DFT results

compound  symmetry  system  method  lattice constant a [Å]  lattice constant b [Å]  lattice constant c [Å]  density [g/cm³]  mean distance to the nearest neighbour [Å]  shortest distance from Si to its first shell of neighbours [Å]
WTi3Si4  Pm  ε_[100] = -0.5%, uniaxial  DFT (PBEsol)  4.898  3.662  6.348  6.415  2.452  2.384